DFT results

| crystal | case | theory | remark | lowest-formation-energy charge state with the Fermi level at the valence band edge of amorphous InGaZnO₄ [e] | stable charge state at the CBM of amorphous InGaZnO₄ [e] |
|---|---|---|---|---|---|
| C on O's site with added H near the interface of amorphous SiO2 on amorphous InGaZnO4 (model 2) | 1.7 Å into the amorphous SiO2 from interface 1 | HISS | one site in one model; shallow levels aren't counted; the passivant doesn't stay bonded at the defect; includes a wider rearrangement of the stack | 4 | 0.00 |
| O-deficient site (V_O) with 2 H added, close to the a-Al₂O₃/a-InGaZnO₄ interface | 1.5 Å into the a-InGaZnO₄ from interface 1 | HSE | one site in one model; shallow levels aren't counted; the passivant doesn't stay bonded at the defect; includes a wider rearrangement of the stack | 4 | 2 |